Computed values

Within HSE06-D3(BJ)//r²SCAN+rVV10, the etch step *HfCl + *O + HCl(g) → *HfCl-Cl + *O-H (HCl splitting its H-Cl bond; once the site has reacted with 1 HCl) on bare a-HfO2 slab (1.19 nm² surface cell) (remark: not checked against measurements; one patch of a glass that a learned potential made) is found to have a reactant adsorption energy before reaction (negative means binding) of -0.63 eV.
An O atom (bonded to 1 Ga and 3 Zn; 2.85 Å from the defect) at interstitial H (charge -1; as a hydroxyl; nearest metals Zn at 2.5 Å, Ga at 2.5 Å, In at 2.6 Å, Zn at 2.6 Å and Zn at 2.9 Å) in amorphous oxide with a metal composition of In:Ga:Zn = 1:3:6 was studied in DFT (r2SCAN) (remark: such values missed their lab check; a learned potential made the glass; metals trap two of the electrons, and in HSE06 such forms are almost never as stable as charge +1; includes a lasting rearrangement of the glass), where its ¹⁷O C_Q equals -2.84 MHz and its η (EFG) equals 0.10.
Within r²SCAN+rVV10, a free-standing (001) film of 6 cation layers cut from polar orthorhombic (Pca21) Hf0.5Zr0.5O2 (polar axis c, Hf and Zr in alternate planes, 1×2 cell, with 3 × (F⁻ added on the positive face and O replaced by F on the negative face) per 53 Å² cell) (remark: not checked against measurements; it may have no barrier to the lower form; only metastable; the k-mesh can miss a band edge) is found to have an electron affinity χ of the positively poled surface, referenced to the bulk conduction band minimum of 3.09 eV and a bulk-based EA of the negatively polarized surface of 3.24 eV.
Within r²SCAN with HSE06 band edges, substitutional Sn on the Al site (Sn_Al) in rhombohedral perovskite LaAlO3 (remark: a further charge may be stable; this method missed its lab check) is found to have a maximum stable charge state of 1 e and a lower end of the stable charge-state range of 0.00 e.
Within harmonic transition-state theory on optB88-vdW//rev-vdW-DF2, the dissociation of adsorbed Al(CH3O)I into adsorbed AlI and CH3O on the Al-terminated Al3Ta(110) surface (remark: the same calculation in rev-vdW-DF2 missed its lab check on barriers; the surface itself rearranges; the saddle has no imaginary mode on a rigid slab) is found to have a log10 of the reverse rate constant in s⁻¹ at 300 °C, per site at unit coverages of 11.7.
the reaction CH3N(CH2)CH3* → N(CH3)2* + CH2* on Al-terminated θ-CuAl2(001) was studied in harmonic transition-state theory on optB88-vdW//rev-vdW-DF2 (remark: the same calculation in rev-vdW-DF2 missed its lab check on barriers), where its log10(k1/s⁻¹), forward step, T = 200 °C equals 3.8, its log10(k1/s⁻¹), forward step, T = 300 °C equals 5.6, its log10(k1/s⁻¹), forward step, T = 400 °C equals 6.8 and its log10 of the reverse rate constant in s⁻¹ at 300 °C, per site at unit coverages equals -4.0.
Na at an interstitial site (Na_i) in α-Al2O3 was studied in DFT (r2SCAN) (remark: a lower state may be missing), where its unpaired electron count at charge +1 equals 0.0 and its unpaired electron count at charge 0 equals 1.
Within LAK on r²SCAN geometries, a Ga atom (bonded to 5 O; 2.62 Å from the defect) at interstitial H (charge -1; as a hydroxyl; nearest metals Ga at 2.6 Å, Ga at 2.6 Å, Ga at 2.8 Å, Ga at 2.8 Å and Ga at 2.9 Å) in amorphous-phase Ga2O3 (remark: such values missed their lab check; a learned potential made the glass; metals trap two of the electrons, and in HSE06 such forms are almost never as stable as charge +1) is found to have a ⁷¹Ga NMR quadrupolar coupling parameter C_Q of -17.4 MHz.
Substitutional La on the In site (La_In) in ZnInGaO4 [R3m] was studied in hybrid DFT (HSE06) (remark: this charge state isn't settled), where its dNN(La–O) at q = 0 equals 2.37 Å and its magnitude of the La displacement from its lattice site for defect charge 0 equals 0.01 Å.
Si [Fd-3m] (in tension along [221], other stresses relaxed) was studied in RPBE (remark: the same calculation in r2SCAN missed its lab check), where its ideal tensile strength (first maximum of the true stress) equals 19.1 GPa.
Within rev-vdW-DF2//r²SCAN+rVV10, the reaction Ta(NMe2)5 → TaC8H24N4* + C2H6N* (Ta(NMe2)5 = pentakis(dimethylamido)tantalum) on bare Mo(110) surface (1.12 nm² supercell) (remark: r2SCAN+rVV10 missed its lab check on barriers; the adsorbed molecule has a nearly broken bond; the saddle may be that of another motion) is found to have a reaction barrier from the adsorbed state of 1.18 eV.
Substitutional Y on the Ga site (Y_Ga) in GaP (defect charge q = 0, n_def = 1 × 10^20 cm^-3, T = 300 K, RTA solution) was studied in r²SCAN + T-matrix and Boltzmann transport (remark: this method missed its lab check), where its phonon frequency at 50% cumulative lattice thermal conductivity equals 1.4 THz and its phonon mean free path (MFP) at which cumulative κ reaches 50% of the total equals 280 nm.
Within a collision-limit estimate on PBE0-D3(BJ), the gas-phase reaction AsH2I → AsH2 + I (remark: not checked against measurements) is found to have a log10 of the upper limit to the high-pressure-limit rate constant (s⁻¹) at 200 °C of -6.7, a log10 of the upper limit to the high-pressure-limit rate constant (s⁻¹) at 300 °C of -2.8 and a log10 of the upper limit to the high-pressure-limit rate constant (s⁻¹) at 400 °C of -0.1.
the gas-phase dissociative electron attachment e⁻ + SnCl(OEt) → SnCl + OEt⁻ was studied in PBE0-D3(BJ)//ωB97X-D3(BJ) (remark: not checked against measurements), where its thermodynamic threshold (T = 0 K) equals 1.80 eV.
Within r²SCAN-D4//ωB97X-D3(BJ), the gas-phase dissociative ionization e⁻ + Mo(EtCp)2H → Mo(EtCp)2⁺ + H + 2 e⁻ (remark: not checked against measurements) is found to have a thermodynamic threshold (T = 0 K) of 8.30 eV.
the ligand redistribution SiH2Cl2(g) + AlI3(g) → SiHCl2I(g) + AlHI2(g) was studied in transition-state theory with Eckart tunneling on ωB97M-V//ωB97X-D3(BJ) (remark: not checked against measurements), where its common logarithm of the limiting high-pressure reaction probability per collision at 100 °C equals -16.6, its common logarithm of the limiting high-pressure reaction probability per collision at 200 °C equals -14.4, its common logarithm of the limiting high-pressure reaction probability per collision at 300 °C equals -12.9 and its common logarithm of the limiting high-pressure reaction probability per collision at 400 °C equals -11.9.
Within r²SCAN+rVV10, the reaction Y-O + H2O → Y-OH + H-O of one molecule with one Y-O bond in amorphous Y2Si2O7 (at one 2.19 Å bond picked as typical, with the attacked Y bonded to 7 O, and the leaving O to 1 Si and 2 Y at angles of 108° and 141° to the bond, before the molecule comes) (remark: a learned potential made the glass) is found to have a partial charge of the attacked yttrium from Bader analysis of 2.29 e and an atoms-in-molecules (AIM) net charge of the leaving oxygen of -1.54 e.
Within harmonic transition-state theory on r²SCAN+rVV10//rev-vdW-DF2, the reaction Ru(Cp)* → Ru* + (Cp)* on Al-terminated RuAl(100) (remark: the same calculation in rev-vdW-DF2 missed its lab check on barriers; no saddle, and the path may rise further) is found to have a log10(k1/s⁻¹), forward step, T = 200 °C of -5.0, a log10(k1/s⁻¹), forward step, T = 300 °C of -1.7, a log10(k1/s⁻¹), forward step, T = 400 °C of 0.7 and a log10 of the reverse rate constant in s⁻¹ at 300 °C, per site at unit coverages of 13.1.
A free-standing 1.95 nm diameter [110] nanowire of Pt [Fm-3m] (periodic cell of 55 atoms, current parallel to the wire, at 300 K) was studied in RPBE on rescaled PBEsol geometries (remark: not checked against measurements; the k-mesh may miscount a channel), where its ballistic-limit conductance (chemical potential shift Δμ = -0.2 eV) equals 53.2 G₀, its ballistic-limit conductance (chemical potential shift Δμ = -0.1 eV) equals 51.9 G₀, its ballistic-limit conductance (chemical potential shift Δμ = +0.1 eV) equals 44.8 G₀ and its ballistic-limit conductance (chemical potential shift Δμ = +0.2 eV) equals 41.2 G₀.
the electron-induced loss of a singly charged fluorine cation from gas-phase InFCl leaving neutral InCl and 2 free electrons was studied in r²SCAN-D4//ωB97X-D3(BJ) (remark: not checked against measurements), where its thermodynamic threshold (T = 0 K) equals 20.41 eV.
The reaction [C4H7O]* + Mo(NtBu)2(NMe2)2 → NMe2* + [C4H7O]Mo(NtBu)2(NMe2)* (Mo(NtBu)2(NMe2)2 = bis(tert-butylimido)bis(dimethylamido)molybdenum) at a full inhibitor layer of butanal (bound by butanal → C4H7O* + ½ H2; 4.0 per nm²) on bare W(110) surface (10 Pa gas pressure, 1.48 nm² cell) was studied in transition-state theory on r²SCAN+rVV10 (remark: not checked against measurements; a higher saddle may lie on the way; the top may be a constrained point on the way into the layer; with estimated vibrations), where its activation energy of the reaction from the adsorbed state, from the local Arrhenius slope at 250 °C equals 3.43 eV, its log10 of the prefactor of the reaction from the adsorbed state in s⁻¹ at 250 °C equals 9.3, its log10 of the rate constant from the adsorbed state in s⁻¹ at 250 °C equals -23.8, its log10(k_rev/s⁻¹) at 250 °C equals -1.5 and its log10 of the one-way (forward) rate per site in s⁻¹ at 250 °C, with no reverse reaction equals -33.4.
Mn on Ta's site at the 1/2⟨111⟩ screw dislocation in Ta [Im-3m] (Burgers vector 1/2⟨111⟩, line along ⟨111⟩, one defect per 8.5 Å of line) was studied in RPBE on PBEsol geometries (remark: the same calculation in r2SCAN missed its lab check), where its dislocation binding energy Eb (Eb > 0 means attraction) equals 0.04 eV.
Within transition-state theory with Eckart tunneling on PBE0-D3(BJ)//ωB97X-D3(BJ), the gas-phase ligand exchange MoO2Cl2 + AlH3 → MoH(O)2Cl + AlH2Cl (remark: not checked against measurements; in ωB97M-V at 300 °C it's limited by collisions, so only an upper bound; overstated, as the saddle lies below the reactants) is found to have a base-10 logarithm of the limiting high-pressure rate constant k∞ in cm³ molecule⁻¹ s⁻¹ at 100 °C of -9.4, a base-10 logarithm of the limiting high-pressure rate constant k∞ in cm³ molecule⁻¹ s⁻¹ at 200 °C of -9.3, a base-10 logarithm of the limiting high-pressure rate constant k∞ in cm³ molecule⁻¹ s⁻¹ at 300 °C of -9.4 and a base-10 logarithm of the limiting high-pressure rate constant k∞ in cm³ molecule⁻¹ s⁻¹ at 400 °C of -9.6.
the elementary step Co(CH2CHCH2)(CO)* → Co(CO)* + CH2CHCH2* on CoSi2(110) with mixed Co/Si termination was studied in harmonic transition-state theory on rev-vdW-DF2 (remark: this method missed its lab check on barriers; a much lower path may exist), where its log10(k1/s⁻¹), forward step, T = 200 °C equals -0.6, its log10(k1/s⁻¹), forward step, T = 300 °C equals 1.7, its log10(k1/s⁻¹), forward step, T = 400 °C equals 3.3 and its log10 of the reverse rate constant in s⁻¹ at 300 °C, per site at unit coverages equals -9.9.
the breaking of the Si-Ge bond in a cluster model of SiGe, SiH2(OH)-Ge(SiH3)3, on reaction with HF in the aqueous phase (3 additional explicit H₂O, etchant at 1 mol L⁻¹, associative reaction path) was studied in PBE0-D3(BJ)/SMD//B3LYP-D4 (remark: this method missed its lab check; in ωB97M-V/SMD it lies below a neighboring minimum, so is no barrier from that side; the vibrations don't confirm a saddle), where its relative free energy of TS2 at 25 °C (Si-Ge cleavage, separated reactants taken as zero) equals 45.8 kJ/mol.
Within r²SCAN+rVV10, pyridine/Ru(0001), clean surface (coverage 0.99 × 10¹⁴ cm⁻², molecular state) is found to have a net atoms-in-molecules (Bader) charge on the adsorbate of -0.53 e and a ΔΦ_ads of -0.87 eV.
Within scalar-relativistic Hartree-Fock, a pair of neutral Mg and Ru atoms in vacuum (lowest electronic state found, relative to the separated-atom limit) (remark: not checked against measurements) is found to have an interatomic potential energy U(r) at r = 0.5 Å of 1031.5 eV, an interatomic potential energy U(r) at r = 0.6 Å of 577.9 eV, an interatomic potential energy U(r) at r = 0.7 Å of 349.3 eV, an interatomic potential energy U(r) at r = 0.8 Å of 224.1 eV, an interatomic potential energy U(r) at r = 0.9 Å of 146.3 eV and an interatomic potential energy U(r) at r = 1 Å of 95.14 eV.
wurtzite-structure Ga0.75Sc0.25N with 16.7% of its cation sites occupied by Al (σ = 0, single SQS configuration, Ga28Sc12Al8N48) was studied in r²SCAN+rVV10, where its mean Born effective charge of N, ⊥ c equals -2.75 e and its mean Born dynamical charge of N along [0001] or [001] (c axis) equals -2.90 e.
Within DFT (r2SCAN), monoclinic (P21/c) HfO2 with La on 18.8% of the cation sites and compensating vacancies on 4.69% of the O sites (stress-free, one quasi-random Hf26La6O61 cell) (remark: not checked against measurements; the polar phase is strongly distorted) is found to have an energy relative to the polar o-phase (Pca2_1) of 0.8 meV per formula unit.
Within RPBE, an isolated Cu adatom on Cu(111) with 0.25 ML of Ru substituted into the surface layer (remark: the same calculation in r2SCAN+rVV10 missed its lab check on metal adatoms; the slab's magnetism may be an artefact; the added element's arrangement is assumed) is found to have an atomic adsorption energy with respect to the isolated atom (negative means binding) of -2.446 eV.
Within B3LYP-D4/C-PCM with no outer waters, ZrCl5(H2O)⁻ (aq) (singlet octahedral complex) is found to have a shortest Zr–Cl bond length of 2.424 Å, a maximum bond length r_max(Zr–Cl) of 2.484 Å and a bond length R(Zr–OH₂) of 2.292 Å.
Within PBEsol on r²SCAN geometries, a-SiO2 (1 OH : 6 Si) with a single Mg interstitial (averaged over the lowest-energy site in each cell) (remark: not checked against measurements; the glass is a bond-switching model) is found to have a (0/2+) thermodynamic transition level above the valence band edge of 3.03 eV.